Computed values

Formula, Symmetry, Case, Method, Remark, Result
orthorhombic Sb2Se3, Pnma, "Pb on Sb's site, on the 4c site with 6 Se neighbours at a mean 2.95 Å, with the pure elements as reservoirs", HSE06, not checked against measurements, formation energy with Fermi level in mid gap -0.48 eV; most stable charge with Fermi level in mid gap -1 e; formation energy with Fermi level at valence band top (charge +1) -0.39 eV; formation energy with Fermi level at valence band top (charge -1) 0.24 eV
cubic Ga7AlAs8, F-43m, "Ar at an interstitial site, ordered compound, μ_i set to the pure elements", r2SCAN with HSE06 band edges, a lower state may be missing; not checked against measurements, formation energy with Fermi level in mid gap 4.74 eV; most stable charge with Fermi level in mid gap 0.00 e
cubic Mg3CdTe4, P-43m, "Au at an interstitial site, ordered compound, μ_i set to the pure elements", r2SCAN+rVV10 with HSE06 band edges, a lower state may be missing; not checked against measurements, formation energy with Fermi level in mid gap 1.16 eV; most stable charge with Fermi level in mid gap 1 e
tetragonal InAlP2, P-4m2, "K incorporated on the In sublattice, μ_i = μ_i(pure element) for every species", HSE06, not checked against measurements, formation energy with Fermi level in mid gap 3.29 eV; most stable charge with Fermi level in mid gap -1 e; formation energy with Fermi level at valence band top (charge +1) 3.19 eV; formation energy with Fermi level at valence band top (charge 0) 3.61 eV; formation energy with Fermi level at valence band top (charge -1) 4.42 eV; formation energy with Fermi level at valence band top (charge -2) 5.60 eV